DFT results

LDA run on monolayer of SnSe isostructural with SnS, under +4% uniaxial strain along the armchair direction, zigzag lattice constant fixed, relaxed from a polar initial structure (remark: not checked against measurements) finished: lattice constant along the armchair axis = 4.365 Å, lattice constant along the zigzag axis = 4.198 Å, thickness between its outer atomic planes = 2.70 Å, polar displacement of the metals along the armchair axis = 0.232 Å, in-plane 2D polarization = 218 pC/m, effective charge of a metal atom over its polar displacement = 5.4 e